Crystal & Space group & Case & Theory & Remark & Substitution energy [eV] \\
\hline
LiLuC2O6 & R-3 & In substituting for Lu, 1 in 4 & r2SCAN+rVV10 & - & 5.2 \\
titanium disulphide (TiS2) & I41/amd, tetragonal & Te incorporated on the Ti sublattice, 1 of 8 replaced & MACE-MPA-0 (machine-learned potential) & - & 3.9 \\
copper monoxide (CuO) & P42/mmc, tetragonal & Au incorporated on the Cu sublattice, 1 of 16 replaced & hybrid DFT (HSE06) & - & 1.3 \\
In3 Mg2 S8 Ti1 & R-3m, rhombohedral & Bi incorporated on the Mg sublattice, 1 of 4 replaced & hybrid DFT (HSE06) & - & 4.2 \\
B4 Pu1 Ru1 & Cmmm, orthorhombic & Hf incorporated on the Pu sublattice, 1 of 4 replaced & DFT (PBEsol) & not the ground state & -0.1 \\
MoSi2-type Ti2Pd & I4/mmm & Ag substituting for Ti, 1 in 18 & r2SCAN+D3(BJ)+SOC & doubtful: it includes the strain energy of another functional's geometry & 1.4 \\
boron nitride (BN) & F-43m, cubic & Hg incorporated on the B sublattice, 1 of 27 replaced & PBEsol+D3 & doubtful: it includes the strain energy of another functional's geometry & 13.8 \\
Ga1 N6 Sc5 & C2/m, monoclinic & Pb incorporated on the Sc sublattice (site 2 of 3), 1 of 15 replaced & DFT (r2SCAN) & - & 7.7 \\
BeCd3O4 & Pmn21 & Bi substituting for Cd (site 2 of 2), 1 in 12 & DFT (PBEsol) & - & 0.6 \\
Hf2TiPd4As4 & P1 & Zr substituting for Hf (15-fold site), 1 in 6 & DFT (PBEsol) & - & -0.3 \\
TaIrCoAl & P4mm & Nb substituting for Ta, 1 in 8 & DFT (r2SCAN) & - & 0.1 \\
Au6Ag2Zn3 & C2/m & Pt substituting for Ag, 1 in 6 & DFT (r2SCAN) & - & -0.4 \\